{"formula": "Zn₅Se₃Te₂(100) slab", "sg": "Imm2", "case": "6.2-Å-thick slab", "xc": "HSE06@PBE", "ionization energy [eV]": 6.06}
{"formula": "Nb₂HfCN₂(010) slab", "sg": "Imm2", "case": "6.6-Å-thick slab", "xc": "PBEsol", "surface energy [J/m2]": 1.73}